DFT results

1. Pb on Sn's site in free-standing monolayer 1T-SnS2: rev-vdW-DF2 (remark: such values missed their lab check) (2+/0) defect level above the top of the valence band -0.35 eV, (2+/0) defect level below the bottom of the conduction band 1.84 eV, charge-state transition energy E(+2/0) on the absolute vacuum scale -7.30 eV